When monoclinic SnSi₇ (space group P2₁/m) is calculated with LAK, the density of states within about 0.4 eV of the Fermi level is 0.117 states/eV per atom.
We ran PBEsol on Cl substituting for Se in RuAsSe (space group P21/c) (1 in 12) and found that its net spin moment of the cell is 0.996 μB and its largest spin moment on one atom is 0.289 μB.
We ran PBEsol on tetragonal MnFe₂CuTe₄ (space group P4̄2m) (remark: not the ground state) and found that its net moment is 0.74 μB/atom.
We ran HISS on the (010) surface of Sr2AgGa (space group Amm2) (4.5 Å film) (remark: doubtful) and found that its density of states within about 0.2 eV of the Fermi level is 0.491 states/eV per atom.
When Sn5CGe4 (space group I-4) is calculated with PET-MAD-S 1.6 (machine-learned potential), the elastic constant C44 is 40.10 GPa, the highest zone-centre vibration of the computed cell is 523.6 cm⁻¹, the Poisson's ratio (Hill average) is 0.280, the Vickers hardness (empirical estimate) is 4.819 GPa, the longitudinal speed of sound in a polycrystal is 4.249 km/s and the transverse speed of sound in a polycrystal is 2.349 km/s.
When Ag3AuHg4S4 (space group P-1) is calculated with r2SCAN, the mean electron mass is 0.26 m_e.
We ran rMGGAC on monoclinic SnSeTe (100) (space group C2/m) (slab thickness = 11.6 Å) and found that its theoretical band gap is 0.00 eV.
When Cu5AlZnGa (space group Fmm2) is calculated with PBEsol, the density is 8.069 g/cm³, the mean distance to the nearest neighbour is 2.504 Å, the mean distance from Zn to its 12 nearest neighbours is 2.655 Å and the mean distance from Al to its 12 nearest neighbours is 2.654 Å.
We ran HLE17 on the S_O defect (next to 3 Sc) in orthorhombic BaSc₂O₄ (space group Cmcm) (1 out of 24) and found that its theoretical widest gap near the Fermi level is 2.519 eV and its theoretical gap between filled and empty levels is 2.519 eV.
When a neutral La vacancy (8-fold site) in La5SnGe2 (space group Fmmm) (32-atom cell) is calculated with LDA, the density of states within about 0.4 eV of the Fermi level is 0.944 states/eV per atom.
We ran r2SCAN on monoclinic Y₅GaGe₃ (space group Cm) and found that its theoretical band gap is 0.00 eV.
When orthorhombic LaNi₃PtGa₆ (space group Amm2) is calculated with r2SCAN, the mean distance from Ni to its 8 nearest neighbours is 2.521 Å.